tetragonal ZrTiO4 (zirconium titanate) in I-4m2, +1.5% biaxial strain in the (001) plane by WC -> E(ε) − E(0) 4.621 meV per atom, average in-plane stress (tensile positive) 3.930 GPa
Ir2Ni2SiGe3 in Pm, +3% biaxial strain in the (001) plane by PET-OMAD-S (machine-learned potential) -> E(ε) − E(0) 17.86 meV per atom, average in-plane stress (tensile positive) 6.610 GPa
ZrTi3O8 in C222, +3% biaxial strain in the (010) plane by DFT-PBE -> E(ε) − E(0) 17.42 meV per atom, average in-plane stress (tensile positive) 7.511 GPa
CuAu-type copper indium diselenide, +2% biaxial strain in the (001) plane, other dimensions held by rSCAN -> E(ε) − E(0) 7.021 meV per atom, average in-plane stress (tensile positive) 2.449 GPa
tetragonal HfO7Sr3Ti in I4mm, -1.2% uniaxial strain along [100] by PET-OMAD-S (machine-learned potential) -> E(ε) − E(0) 1.692 meV per atom, uniaxial stress σ (positive in tension) -3.324 GPa
ilmenite-type magnesium metastannate in R-3, +0.75% uniaxial strain along [0001] by rigid-ion Morse (force field) -> E(ε) − E(0) 0.384 meV per atom, uniaxial stress σ (positive in tension) 1.407 GPa
hexagonal SiO2 (silica) in P6222, +1.5% biaxial strain in the (11-20) plane by BKS (force field) -> E(ε) − E(0) 4.547 meV per atom, average in-plane stress (tensile positive) 3.541 GPa
tetragonal Ge2LaPd2 in I4/mmm, -3% uniaxial strain along [001] by SevenNet-l3i5 (machine-learned potential) -> E(ε) − E(0) 2.929 meV per atom, uniaxial stress σ (positive in tension) -1.552 GPa
Ta3AlC2 in P63/mmc, +1% uniaxial strain along [1-100] by PET-MAD-S 1.6 (machine-learned potential) -> E(ε) − E(0) 0.700 meV per atom, uniaxial stress σ (positive in tension) 1.881 GPa
T-La2CuO4 in I4/mmm, +3.6% biaxial strain in the (110) plane, other dimensions held by PET-MAD-S 1.6 (machine-learned potential) -> E(ε) − E(0) 33.71 meV per atom, average in-plane stress (tensile positive) 10.34 GPa
SnGeSi4O12 in C2, -0.8% biaxial strain in the (001) plane by rigid-ion Morse (force field) -> E(ε) − E(0) 0.409 meV per atom, average in-plane stress (tensile positive) -0.570 GPa
PtPd3CuAl3 in P4mm, -2.4% biaxial strain in the (100) plane by DFT-PBE (remark: doubtful) -> E(ε) − E(0) 1.056 meV per atom
tetragonal Co2Fe3Ni in P4/mmm, +3% uniaxial strain along [001], other dimensions held by EAM (force field) -> E(ε) − E(0) 6.062 meV per atom, uniaxial stress σ (positive in tension) 5.617 GPa
orthorhombic As2Ga3P in Pmm2, +2% biaxial strain in the (100) plane by GFN1-xTB (tight binding) -> E(ε) − E(0) 6.878 meV per atom, average in-plane stress (tensile positive) 2.321 GPa
orthorhombic AsGa4P2Sb in Amm2, -1.5% uniaxial strain along [100] by GFN1-xTB (tight binding) -> E(ε) − E(0) 1.487 meV per atom, uniaxial stress σ (positive in tension) -1.344 GPa
In3AlN4 in Pm, -3% biaxial strain in the (001) plane by PET-OMAD-S (machine-learned potential) -> E(ε) − E(0) 20.32 meV per atom, average in-plane stress (tensile positive) -7.736 GPa
trigonal S2Se2TiZr in P3m1, -3% biaxial strain in the (0001) plane by PBE+D3(BJ) -> E(ε) − E(0) 17.89 meV per atom, average in-plane stress (tensile positive) -4.587 GPa
tetragonal Co5NbTa2Ti2 in P4/mmm, +3% biaxial strain in the (110) plane, other dimensions held by PET-OMAD-S (machine-learned potential) -> E(ε) − E(0) 30.62 meV per atom, average in-plane stress (tensile positive) 11.63 GPa
monoclinic NbSb2 (niobium diantimonide) in C2/m, +1.6% biaxial strain in the (010) plane by DFT-r2SCAN -> E(ε) − E(0) 7.470 meV per atom, average in-plane stress (tensile positive) 3.254 GPa
tetragonal N3Sc2Y in I4/mmm, +2.4% biaxial strain in the (001) plane by DFT-r2SCAN -> E(ε) − E(0) 16.55 meV per atom, average in-plane stress (tensile positive) 8.595 GPa
tetragonal BeO4Te in I-4, +1.8% shear strain between [100] and [001] by DFT-r2SCAN -> E(ε) − E(0) 0.293 meV per atom, shear stress τ 0.350 GPa
delta-molybdenum mononitride in P63mc, -1% biaxial strain in the (0001) plane by MACE-MPA-0 (machine-learned potential) (remark: doubtful) -> E(ε) − E(0) 4.534 meV per atom, average in-plane stress (tensile positive) -8.086 GPa
CuGaSTe in I212121, -0.8% biaxial strain in the (010) plane by PET-OMAD-S (machine-learned potential) -> E(ε) − E(0) 0.676 meV per atom, average in-plane stress (tensile positive) -0.593 GPa
monoclinic N2NbTa in Pm, +2% uniaxial strain along [100] by PET-OMat-S (machine-learned potential) -> E(ε) − E(0) 5.597 meV per atom, uniaxial stress σ (positive in tension) 7.564 GPa